| formula | space group | theory | remark | largest atomic moment [μB] | magnetisation [T] | size of the spin polarisation at Fermi level [%] |
|---|---|---|---|---|---|---|
| Y16CdSi11 | P-4 | r2SCAN meta-GGA | the magnetic order is undecided | 0.14 | 0.03 | 50 |